formula	space group	system	method	result
AuNb₄(001)	#12	16.2 Å thick film	DFT-PBEsol	N(E) within ~0.2 eV of EF 0.966 states/eV per atom
MoTa₃(001)	#11	11.0 Å thick film	hybrid DFT (HSE06)	work function Φ 3.9 eV
VGeO₄	#109	-	WC	magnetization M 0.2 μB per atom
ordered In₀.₈₇₅Ga₀.₁₂₅Se₀.₆₂₅S₀.₃₇₅	#156	neutral vacancy on the selenium sublattice (site 2 of 5), 48 atoms per supercell, pure elements as reference	r2SCAN+rVV10	defect formation enthalpy ΔHf 2.4 eV
In₂Pt	#225	silicon substituting for indium, site fraction 1/16	DFT (r2SCAN)	N(E) within ~0.4 eV of EF 0.394 states/eV per atom
CaMg6VO8	P4/mmm	neutral O vacancy (next to 5 Mg and 1 V), 32-atom cell	DFT (r2SCAN)	mean outward NN displacement Δr around the defect 0.005 Å; maximum change in position of a host atom 0.103 Å
CoLaSi₃	#107	strontium substituting for lanthanum, site fraction 1/5	PBEsol+DMFT	max. long-lived d moment (PM state) 0.044 Bohr magnetons; largest equal-time local magnetic moment of any d shell 1.327 Bohr magnetons
Sc4IrAu2In	C2/m	-	HISS+SOC	N(E) within ~0.4 eV of EF 0.422 states/eV per atom